We ran PET-OMAD-S (machine-learned potential) on Nb6InPb in Pm-3 (+1.5% biaxial strain in the (001) plane) and found that its energy difference ΔE with respect to the unstrained lattice is 5.584 meV atom⁻¹ and its avg. in-plane stress (+ = tension) is 3.155 GPa.